Simulation summary

Task: estimate the LAK on r²SCAN geometries result for an O atom (neighbours Ga at 1.82 Å (which has 4 O), In at 2.11 Å (5 O), In at 2.12 Å (4 O); 2.46 Å from the defect) at an O vacancy holding one H (charge 0; as H on metal; the missing O was bonded to 1 In, 1 Ga and 1 Zn; nearest metals Zn at 1.7 Å, In at 2.1 Å, Ga at 2.5 Å, Zn at 3.2 Å and Zn at 3.5 Å) in a-InGaZnO₄ (cooling rate 270 K/ps) (remark: not checked against measurements; a learned potential made the glass; this form is never the stable one in HSE06).
Answer: ¹⁷O isotropic hfcc -39.7 MHz, smallest-magnitude principal value of the ¹⁷O hyperfine tensor -29.4 MHz, principal ¹⁷O hyperfine coupling constant of intermediate magnitude -29.6 MHz and principal ¹⁷O hyperfine coupling constant of largest magnitude -60.1 MHz